Compound; Symmetry; System; Method; Remark; Result
wurtzite aluminum nitride; P6_3mc; (Zn_Al + V_N) complex, charge -2, atom: Al with 3 N at 1.90 to 1.94 Å and 1 Zn at 2.62 Å, 1.9 Å from the defect; r²SCAN; leaves out electrons in basins with no nucleus; "ground-state Bader charge of Al 1.77 e; Δq_Bader(Al) relative to the pristine bulk -0.64 e"
H interstitial near SiO2/Si(001) with 1.5% biaxial tension; -; 1.2 Å inside a-SiO2 from interface 1, coordinated by 1 Si (q = +1) or 1 H (q = -1); HSE06; "one site in one model; its rebonding leaves an atom further out short of a bond; the defect moves or rebonds away from this site; its depth differs with its charge"; "net magnetic moment (spin only) in charge state -1 0.00 μ_B; length of the shortest bond formed by the H atom, with H, in the -1 charge state 0.744 Å; q_IAO(H), charge state -1 -0.01 e"
bond cleavage in CH3CH2OH* to yield CH3CH2O* and H* on Ru(0001) with an acetylacetonate adlayer of 2.5 ligands nm⁻²; -; 1.59 nm² cell, acac: acetylacetonate; r2SCAN+rVV10//rev-vdW-DF2; "the same calculation in rev-vdW-DF2 missed its lab check on clean surfaces' barriers; the barrier may be too high, as the path starts above the reactants' lowest state; any barrier to entering the layer is left out"; ETS − E(gas-phase reactant) -0.07 eV
gaseous SnMeI2; -; name: diiodo(methyl)tin; G0W0@ωB97X-D3(BJ)//ωB97X-D3(BJ); not checked against measurements; "EB of occupied level 1 (numbered from the HOMO, degenerate levels grouped) 8.3 eV; EB of occupied level 2 (numbered from the HOMO, degenerate levels grouped) 9.6 eV; EB of occupied level 3 (numbered from the HOMO, degenerate levels grouped) 9.8 eV; EB of occupied level 4 (numbered from the HOMO, degenerate levels grouped) 9.9 eV; EB of occupied level 5 (numbered from the HOMO, degenerate levels grouped) 10.2 eV; EB of occupied level 6 (numbered from the HOMO, degenerate levels grouped) 10.5 eV"
AlAs; F-43m; Si on As's site at the Al core of the 30° Shockley partial, Burgers vector 1/6⟨112⟩, line along ⟨110⟩, glide plane (111), core structure: glide set, with its core atoms paired along the line, one defect per 16.1 Å of line; r²SCAN; "this method missed its lab check in Si; includes the potential of a charged line, which depends on the cell"; "dislocation binding energy for a Fermi level 0.69 eV above the valence band maximum, positive if attractive 0.74 eV; dislocation binding energy for a Fermi level 1.4 eV above the valence band maximum, positive if attractive 0.05 eV"
amorphous GaZnO_x (Ga/Zn = 5/1); -; O atom (bonded to 2 Ga at 1.75 to 1.78 Å), non-defective cell, melt-quench realization 5; HSE06 on r2SCAN geometries; "such values missed their lab check; a learned potential made the glass"; ¹⁷O quadrupolar coupling constant C_Q 5.31 MHz
the gas-phase dissociative ionization e⁻ + Cu(acac)(thf) → Cu(acac)⁺ + THF + 2 e⁻; -; acac: acetylacetonato, thf: tetrahydrofuran; ωB97M-V//ωB97X-D3(BJ); "not checked against measurements; the double hybrid and the other functionals disagree"; thermochemical threshold at 0 K 8.61 eV
O at the site of a nitrogen dangling bond with two Si neighbours and one Ga neighbour, near a Si3N4–polar Al0.25Ga0.75N interface; -; a-Si3N4, 1.4 Å from interface 1 on metal-polar Al0.25Ga0.75N(0001); HISS; "one site in one model; the defect moves or rebonds away from this site; not checked against measurements"; passivation energy with atoms taken from or released to O2 and N2 molecules, EF at mid-gap of Al0.25Ga0.75N (negative exothermic) -3.28 eV